{"compound": "Rb₂AgAuH₆", "space_group": "I4/mmm", "method": "WC", "mean atomic volume [Å3/atom]": 15.2}